BaSe$_4$Y$_2$ (space group No. 62)
functional: r2SCAN+rVV10
c$_V$(298 K): 0.267 J/g·K

AgO$_6$WZn$_2$ (space group No. 1)
functional: r²SCAN
c$_V$(298 K): 0.378 J/g·K